DFT results

tetragonal Ni2UB2C [#139] / MACE-MPA-0 (machine-learned potential) / ΔHf: -0.41 eV atom⁻¹
monoclinic Ni7PdSi8 [#8] / DFT (LDA) (remark: doubtful: it includes the strain energy of another functional's geometry) / ΔHf: -0.58 eV atom⁻¹
AuCu4In3 [P3m1] / PET-OMat-S (machine-learned potential) / ΔHf: 0.16 eV atom⁻¹
tetragonal Cu2Li2O3 [#141] / MACE-MPA-0 (machine-learned potential) / ΔHf: -1.06 eV atom⁻¹
CaSbTe3 [R-3] / DFT (LDA) (remark: doubtful: it includes the strain energy of another functional's geometry) / ΔHf: -0.49 eV atom⁻¹
monoclinic Hg3Pb3S2Se4 [#8] / DFT (LDA) (remark: doubtful: it includes the strain energy of another functional's geometry) / ΔHf: -0.27 eV atom⁻¹
trigonal Hg4MgS5 [#156], ordered P3m1 structure with 20% unlike-atom pairs / hybrid DFT (HSE06) (remark: doubtful: two programs disagree under PBEsol) / ΔHf: -0.48 eV atom⁻¹
orthorhombic Ga4Ca2Eu [#71] / DFT-PBEsol / ΔHf: -0.53 eV atom⁻¹